* Nb3VC3Si (space group P3m1), -3% uniaxial strain along [1-100], other dimensions held: PET-OMAD-S (machine-learned potential) energy relative to the unstrained cell 12.38 meV/atom, uniaxial stress, positive in tension -11.62 GPa
* hexagonal MgZnO2 (space group P-6m2, No. 187), -2.25% biaxial strain in (10-10), no Poisson relaxation: SevenNet-l3i5+D3(BJ) (machine-learned potential) energy relative to the unstrained cell 10.97 meV/atom, mean in-plane stress, positive in tension -7.234 GPa
* HfZrN (space group Cmmm), -2.4% biaxial strain in the (100) plane, other dimensions held: r²SCAN+rVV10 (remark: doubtful: it includes the strain energy of another functional's geometry) energy relative to the unstrained cell 47.37 meV/atom
* double perovskite Na2LiAlH6, +2% strain along [110], no Poisson relaxation: PET-OMAD-S (machine-learned potential) energy relative to the unstrained cell 0.895 meV/atom, uniaxial stress, positive in tension 1.459 GPa
* orthorhombic Cd4S3Te (space group Amm2, No. 38), biaxially strained by +1% in the (010) plane: PBE energy relative to the unstrained cell 1.068 meV/atom, mean in-plane stress, positive in tension 0.748 GPa
* tetragonal In6P3As2Sb (space group P-4m2, No. 115), under uniaxial strain of -2.4% in the [110] direction: GFN1-xTB (tight binding) energy relative to the unstrained cell 1.588 meV/atom, uniaxial stress, positive in tension -0.725 GPa
* InGa3Se4 (space group P3m1), -1.5% uniaxial strain along [11-20]: PET-OMat-S+D3(BJ) (machine-learned potential) energy relative to the unstrained cell 1.475 meV/atom, uniaxial stress, positive in tension -1.207 GPa
* rhombohedral ScInN2 (space group R-3m, No. 166), biaxially strained by +1.6% in the (0001) plane: PBEsol energy relative to the unstrained cell 8.062 meV/atom, mean in-plane stress, positive in tension 6.647 GPa
* GeSb2SeTe3, sheet, -0.5% biaxial strain in its plane: PET-OMat-S (machine-learned potential) energy relative to the unstrained cell 0.225 meV/atom, mean in-plane stress, positive in tension -0.320 N/m
* monoclinic Zr3CN2 (space group C2/m, No. 12), under uniaxial strain of +3% in the [100] direction: SevenNet-l3i5 (machine-learned potential) energy relative to the unstrained cell 10.22 meV/atom, uniaxial stress, positive in tension 8.513 GPa
* trigonal Li3LaBi2 (space group P-3m1, No. 164), biaxially strained by -1% in the (0001) plane: PBEsol energy relative to the unstrained cell 1.590 meV/atom, mean in-plane stress, positive in tension -0.934 GPa
* trigonal Ge3Sn (space group P-3m1, No. 164), biaxially strained by -1.6% in the (0001) plane: SevenNet-l3i5 (machine-learned potential) energy relative to the unstrained cell 3.621 meV/atom, mean in-plane stress, positive in tension -1.369 GPa
* trigonal Ti2Nb3CrN6 (space group P3m1, No. 156), under uniaxial strain of -1% in the [11-20] direction: PET-OMat-S (machine-learned potential) energy relative to the unstrained cell 0.788 meV/atom, uniaxial stress, positive in tension -2.513 GPa
* MoSSe, isolated sheet, biaxially strained in plane by +1%: GFN1-xTB (tight binding) energy relative to the unstrained cell 1.994 meV/atom, mean in-plane stress, positive in tension 0.983 N/m
* monoclinic yttrium niobate (YNbO4) (space group P21, No. 4), under uniaxial strain of +1.5% in the [001] direction: MACE-MPA-0 (machine-learned potential) energy relative to the unstrained cell 1.730 meV/atom, uniaxial stress, positive in tension 2.979 GPa
* In3GaSe3S (space group P3m1), +1% biaxial strain in the (0001) plane: MACE-MPA-0+D3(BJ) (machine-learned potential) energy relative to the unstrained cell 1.682 meV/atom, mean in-plane stress, positive in tension 0.931 GPa
* spinel MgRh2O4 (space group Fd-3m, No. 227), under uniaxial strain of -2% in the [001] direction: PET-OMat-S (machine-learned potential) energy relative to the unstrained cell 1.727 meV/atom, uniaxial stress, positive in tension -2.268 GPa
* monoclinic KLaSiS4 (space group P21/m, No. 11), biaxially strained by +2.4% in the (001) plane: vdW-DF-C09 energy relative to the unstrained cell 6.175 meV/atom, mean in-plane stress, positive in tension 1.637 GPa
* tetragonal InGaTe2 (space group I4/mcm, No. 140), +3.6% biaxial strain in (001), no Poisson relaxation: r2SCAN energy relative to the unstrained cell 11.38 meV/atom, mean in-plane stress, positive in tension 1.574 GPa
* orthorhombic MnWCoNi (space group Fmmm, No. 69), biaxially strained by +1.5% in the (001) plane: PBE (remark: doubtful: it includes the strain energy of another functional's geometry) energy relative to the unstrained cell -16.61 meV/atom
* orthorhombic CdZnSSe (space group Pmm2, No. 25), biaxially strained by -1.6% in the (001) plane: SevenNet-0 (machine-learned potential) energy relative to the unstrained cell 2.062 meV/atom, mean in-plane stress, positive in tension -0.845 GPa
* monoclinic GeSi3C3Sn (space group Cm, No. 8), +1% biaxial strain in (100), no Poisson relaxation: PET-OMat-S (machine-learned potential) energy relative to the unstrained cell 3.016 meV/atom, mean in-plane stress, positive in tension 3.337 GPa
* monoclinic Al12As9SbP2 (space group Pm, No. 6), biaxially strained by -1.2% in the (010) plane: CHGNet 0.3.0 (machine-learned potential) energy relative to the unstrained cell 1.140 meV/atom, mean in-plane stress, positive in tension -0.641 GPa
* tetragonal MnCo4Ni3 (space group P-4m2, No. 115), biaxially strained by -1.5% in the (100) plane: PET-OMat-S (machine-learned potential) energy relative to the unstrained cell 3.742 meV/atom, mean in-plane stress, positive in tension -3.764 GPa
* beta-gallium(III) oxide (space group C2/m, No. 12), biaxially strained by +1% in the (100) plane: PBEsol energy relative to the unstrained cell 1.454 meV/atom, mean in-plane stress, positive in tension 2.304 GPa
* trigonal In6PAs5 (space group P3m1, No. 156), biaxially strained by +1.2% in the (0001) plane: GFN1-xTB (tight binding) energy relative to the unstrained cell 2.024 meV/atom, mean in-plane stress, positive in tension 0.966 GPa
* monoclinic zirconium titanate (ZrTiO4) (space group C2/m, No. 12), biaxially strained by -0.5% in the (001) plane: PBE energy relative to the unstrained cell 0.562 meV/atom, mean in-plane stress, positive in tension -1.309 GPa
* cubic Ba2TiSnO6 (space group Fm-3m, No. 225), biaxially strained by +1.6% in the (001) plane: PET-OMat-S (machine-learned potential) energy relative to the unstrained cell 5.756 meV/atom, mean in-plane stress, positive in tension 4.061 GPa
* monoclinic Hg2ZnTe3 (space group C2, No. 5), biaxially strained by -1% in the (100) plane: PET-OMat-S (machine-learned potential) energy relative to the unstrained cell 0.523 meV/atom, mean in-plane stress, positive in tension -0.279 GPa
* trigonal InGa3Se3S (space group P3m1, No. 156), biaxially strained by -2.4% in the (0001) plane: SevenNet-l3i5+D3(BJ) (machine-learned potential) energy relative to the unstrained cell 10.12 meV/atom, mean in-plane stress, positive in tension -2.830 GPa
* orthorhombic W3MoO12 (space group Pmmm, No. 47), under uniaxial strain of +1% in the [100] direction: PBE energy relative to the unstrained cell 2.391 meV/atom, uniaxial stress, positive in tension 5.556 GPa
* CdZnO2 (space group Cm), +1% biaxial strain in the (001) plane: PBEsol energy relative to the unstrained cell 0.566 meV/atom, mean in-plane stress, positive in tension 0.700 GPa